DFT results

With r²SCAN, we obtain for Rh2InSi2 in I4/mmm a reflectance (λ = 450 nm) of 47 %, a reflectance (λ = 550 nm) of 41 %, a reflectance (λ = 633 nm) of 42 % and a reflectance (λ = 650 nm) of 42 %.
With r²SCAN, we obtain for TaNb₂Ru in P4/mmm, #123 a Ta 5d projected DOS at the Fermi level (states/eV per Ta atom) of 0.49, a Nb 4d projected DOS at the Fermi level (states/eV per Nb atom) of 0.36 and a Ru 4d projected DOS at the Fermi level (states/eV per Ru atom) of 0.34.
With r²SCAN, we obtain for Y3Ru4Ge13 in Pm-3n a shear modulus G of 62.5 GPa, a modulus of elasticity of 160 GPa, a transverse contraction ratio of 0.28, a density of 7.37 g/cm3, a bulk modulus −V(∂P/∂V) of 120 GPa and a universal anisotropy factor A_U of 0.04.
With r²SCAN, we obtain for cesium cyanate in Ima2, #46 a zz component of the Cs electric-field-gradient tensor in its principal axis system of -3.70 ×10²¹ V/m², an asymmetry parameter of the electric field gradient at Cs of 0.90, an absolute value of eQV_zz/h at the cesium nucleus of 0.307 MHz, a frequency of the uppermost Cs NQR line of 0.060 MHz, a zz component of the C electric-field-gradient tensor in its principal axis system of -2.96 ×10²¹ V/m² and an asymmetry parameter of the electric field gradient at C of 0.03.
Calculations on Ni2In-type Zr₂Al with r²SCAN yield a mean imaginary part of the interband dielectric function from 800 to 2500 nm of 24.
Calculations on La2GeTe in R3m with r2SCAN+rVV10 shifted to the HSE06 gap yield an index of refraction at 589 nm for light polarized perpendicular to the c-axis of 3.58 and a refractive index along the c axis at 589 nm of 3.41.
Calculations on CsGaHP3O10 in C2 with r²SCAN yield an a-axis hole mass m_h,a of 3.4 m_e and a hole eff. mass (b direction) of 34 m_e.
Calculations on FrRb₄F₅ in C2/m, #12 with r²SCAN yield a closest Rb–F contact distance of 2.76 Å and a closest Fr–F contact distance of 2.98 Å.
Calculations on Sr₂Au₄Zn₃Bi in P4̄m2, #115 with r²SCAN yield a reflectance (λ = 450 nm) of 69 %, a reflectance (λ = 550 nm) of 70 %, a reflectance (λ = 633 nm) of 69 % and a reflectance (λ = 650 nm) of 69 %.
With r²SCAN, we obtain for Ta₄W₃ in R3̄m, #166 an atomic volume of 16.9 Å³/atom.
Calculations on In₃AlN₄ in Cm, #8 with r²SCAN yield a compression modulus of 154 GPa.
With r²SCAN, we obtain for La2NiPdP2 in P-6m2 a reflectance (λ = 450 nm) of 35 %, a reflectance (λ = 550 nm) of 46 %, a reflectance (λ = 633 nm) of 40 % and a reflectance (λ = 650 nm) of 40 %.